DFT results

* K2SrCaF6 in P21/c: DFT-r2SCAN me* at 12° from the ab-plane normal 0.56 m_0, me* perpendicular to that axis 0.57 m_0
* Fr2RbMnO4 in Imm2: r2SCAN+U electron mass parallel to the b-axis 2.4 m_0, electron effective mass along [100] 5.6 m_0, electron effective mass along the c axis 5.9 m_0
* C14H17N5OS2Zn in P-1: r2SCAN+rVV10 effective mass of electrons at an angle of 4° to the crystallographic c axis 19 m_0
* RbTiPo2 in C2/c: r2SCAN+rVV10 electron effective mass along the c axis 0.53 m_0
* KCe2Cl6 in C2/c: r2SCAN+U electron effective mass along the c axis 12 m_0
* MnPaPu2O8 in P-1: DFT-r2SCAN electron effective mass at 5° from the b axis 5.1 m_0, conduction-band effective mass at 12° from [10−1] 23 m_0
* Sc2Se3 in C2/m: DFT-r2SCAN electron eff. mass (33° off the (100) normal) 0.38 m_0, electron mass parallel to the b-axis 0.41 m_0, effective mass of electrons at an angle of 33° to the crystallographic c axis 0.74 m_0
* AgSbS in Pnma: r2SCAN+rVV10 electron mass parallel to the b-axis 0.21 m_0, electron effective mass along the c axis 0.58 m_0, electron effective mass along [100] 2.5 m_0